## Ti$_3$Al$_3$Si$_2$C$_4$ [P$\bar{3}$m1, No. 164]
PBEsol results
remark: without LO-TO splitting
top zone-centre optical mode: 713 1/cm

## La$_2$CuOsSi$_6$ [Amm2, No. 38]
PET-OMAD-S (machine-learned potential) results
shear sound speed (polycrystalline): 2.517 km s⁻¹
Debye temperature from elastic constants: 323.9 K

## GaAl$_6$BN$_8$ [F$\bar{4}$3m, No. 216], pressurized to 1.5 GPa
HSE06 results
calculated VBM–CBM gap: 4.5 eV

## Ga$_3$Al$_2$N$_4$Sb [Cm, No. 8]
r2SCAN results
average volume per atom: 13 Å^3/atom

## Ti$_2$Ni$_2$Cu$_2$InAl [P$\bar{4}$m2, No. 115]
BEEF-vdW results
average volume per atom: 14 Å^3/atom

## PbMg4SeTe4 [I4/mmm], at 4 GPa
r2SCAN results
lowest optical phonon frequency at Γ (imaginary shown as negative): 34.40 1/cm

## Au2CrO2 [P-3m1], +0.5% biaxial strain in the (0001) plane
MS-PBEl results
average volume per atom: 13 Å^3/atom

## Cu2ZnGeS3Te [Cm, No. 8]
SCAN results
m$_e$*: 0.12 m_0

## BeHg$_2$S$_3$ [Imm2, No. 44]
r2SCAN results
harmonic average of the effective mass of holes over crystal directions: 0.302 m_0

## LaAgTe [P4/nmm], -1.5% uniaxial strain along [100]
PET-MAD-S 1.6 (machine-learned potential) results
remark: without LO-TO splitting
top zone-centre optical mode: 137 1/cm

## Sc$_4$CS$_2$ [Cmmm, No. 65]
PBEsol results
formation energy: -1.4 eV/atom

## Tl3InP2As2 [C2]
PET-OMAD-S (machine-learned potential) results
VRH shear modulus G: 25.65 GPa
aggregate Young's modulus Y (VRH): 65.91 GPa
ν (Hill average): 0.285
longitudinal wave velocity of the polycrystalline aggregate: 3.512 km s⁻¹
shear sound speed (polycrystalline): 1.926 km s⁻¹
Debye temperature from elastic constants: 210.0 K

## TiCu$_2$ [P4/nmm, No. 129]
OFR2 results
electronic DOS in a window of about ±0.2 eV centered on the Fermi energy: 0.509 states/eV per atom

## AlYSn$_2$ [I4/mmm, No. 139], cell parameters taken from MgYSn$_2$
PBEsol results
electronic DOS in a window of about ±0.2 eV centered on the Fermi energy: 0.431 states/eV per atom
Fermi velocity averaged over the Fermi surface: 7.546 10⁵ m/s
Drude plasma energy ħω_p averaged over directions: 5.643 eV
ab-plane unscreened plasma frequency: 6.041 eV
c-axis Drude plasma frequency: 4.748 eV
orientation-averaged ρλ product: 13.75 10⁻¹⁶ Ω m²

## BaO$_2$ [Cmcm, No. 63]
LDA results
calculated lowest direct band-gap energy E$_{dir}$: 2.648 eV

## Zn2Co2N [P4/mmm]
MACE-MPA-0 (machine-learned potential) results
maximum phonon frequency at Γ (simulation cell): 523.6 1/cm

## Pb$_4$Te$_2$BrCl$_3$ [Cm, No. 8]
rSCAN results
remark: doubtful: it includes the strain energy of another functional's geometry
formation energy: -1.0 eV/atom

## Nb$_3$Ru$_4$Cu [I4/mmm, No. 139], under biaxial strain of -1.2% in the (001) plane
r2SCAN results
out-of-plane strain ε$_⊥$ for the (001) orientation: 1.201 %

## CdZr$_2$Al [P4/mmm, No. 123]
BEEF-vdW results
electronic DOS in a window of about ±0.2 eV centered on the Fermi energy: 0.723 states/eV per atom
Fermi velocity averaged over the Fermi surface: 3.624 10⁵ m/s
VRH shear modulus G: 45.38 GPa
aggregate Young's modulus Y (VRH): 116.8 GPa
elastic tensor component C$_{11}$: 139.6 GPa
elastic tensor component C$_{12}$: 76.06 GPa

## Hf$_3$Se$_4$Te$_2$ [C2/m, No. 12]
r²SCAN+D3(BJ) results
cell parameter a: 14.72 Å
b lattice parameter: 3.831 Å
c-axis lattice parameter: 9.156 Å
density ρ: 7.439 g/cm3
mean nearest-neighbor separation: 2.713 Å
conventional-cell β: 106.9 degrees

## Ruddlesden-Popper Ba$_2$SnO$_4$ [I4/mmm, No. 139], +4.5% uniaxial deformation along [100], cell otherwise fixed
G0W0+BSE results
binding energy of the first direct exciton: 0.507 eV
spectral position of the lowest-energy bright exciton: 4.466 eV
BSE refractive index at 589 nm: 2.027

## L12 Fe$_3$Ga [Pm$\bar{3}$m, No. 221], biaxially strained by +2% in the (001) plane, cell otherwise fixed
HSE03 results
lowest optical phonon frequency at Γ (imaginary shown as negative): 174.6 1/cm

## SrTiIr [P4/nmm, No. 129]
r2SCAN results
calculated VBM–CBM gap: 0.0 eV

## Al2S2Se [I41md]
LDA results
harmonic average of the effective mass of holes over crystal directions: 1.760 m_0
VRH shear modulus G: 20.45 GPa
aggregate Young's modulus Y (VRH): 50.31 GPa
elastic tensor component C$_{11}$: 74.74 GPa
elastic tensor component C$_{12}$: 11.61 GPa
elastic tensor component C$_{13}$: 14.58 GPa

## MgCd$_3$SeTe$_3$ [Amm2, No. 38]
HSE06 results
remark: doubtful: it includes the strain energy of another functional's geometry
formation energy: -0.7 eV/atom

## PtTe$_5$ [P2/m, No. 10]
HSEsol results
Debye temperature from elastic constants: 199.6 K

## W$_4$NbC$_5$ [Amm2, No. 38]
PET-OMAD-S (machine-learned potential) results
formation energy: -0.3 eV/atom

## AgNi$_2$Ga [P4/mmm, No. 123]
HSE06 results
calculated VBM–CBM gap: 0.0 eV

## AgCuSc$_2$Se$_4$ [I$\bar{4}$2m, No. 121]
r2SCAN results
lowest optical phonon frequency at Γ (imaginary shown as negative): 26.71 1/cm
direction-averaged optical dielectric constant: 7.196
long-wavelength refractive index n$_∞$ averaged over polarisation directions: 2.682

## K$_2$AuBr$_4$ [P4/mmm, No. 123]
HSE06 results
remark: doubtful: a missing or small moment may come from starting with too little spin, or none
calculated VBM–CBM gap: 0.0 eV

## In$_3$Ga$_3$Sb$_2$P$_4$ [Cm, No. 8]
r²SCAN+D3(BJ)-ATM results
average volume per atom: 25 Å^3/atom

## LuCdPO [R$\bar{3}$m, No. 166]
MACE-MPA-0 (machine-learned potential) results
elastic tensor component C$_{44}$: 48.85 GPa
ν (Hill average): 0.333
longitudinal wave velocity of the polycrystalline aggregate: 4.669 km s⁻¹
shear sound speed (polycrystalline): 2.337 km s⁻¹
Debye temperature from elastic constants: 298.8 K